Simulation summary

Task: estimate the PET-OMat-S (machine-learned potential) result for Pd₂AuSn (P4/mmm).
Answer: formation energy per atom -0.37 eV/atom

Task: estimate the DFT (LDA) result for Ga₄AlAsP₄ (Imm2) (remark: doubtful: it includes the strain energy of another functional's geometry).
Answer: formation energy per atom -0.42 eV/atom

Q: What does MS0 give for HgCN₂ (P2₁/c) (remark: doubtful: it includes the strain energy of another functional's geometry)?
A: The formation energy per atom is 0.51 eV/atom.
In experiments on HgCN2 (phase not stated), the formation enthalpy is 276 kJ/mol (298 K).

Task: estimate the WC result for MgCdC₂N₄ (R3̄m).
Answer: formation energy per atom -0.34 eV/atom